First-principles data

SevenNet-l3i5 (machine-learned potential) predicts that orthorhombic Rb₂IBrF₂ [Cmcm, no. 63] has a transverse speed of sound in a polycrystal of 1.246 km/s and an elastic Debye temperature of 134.8 K.
EAM (force field) gives Ag6CuPt7 [Amm2] a transverse speed of sound in a polycrystal of 1.744 km/s and an elastic Debye temperature of 234.7 K.
PBEsol predicts that MgHg2S3 [Cmc21] has a transverse speed of sound in a polycrystal of 1.648 km/s and an elastic Debye temperature of 191.0 K.
PET-OMat-S (machine-learned potential) predicts that orthorhombic TaMoRhCo [Fmmm, no. 69] has a transverse speed of sound in a polycrystal of 2.300 km/s and an elastic Debye temperature of 317.0 K.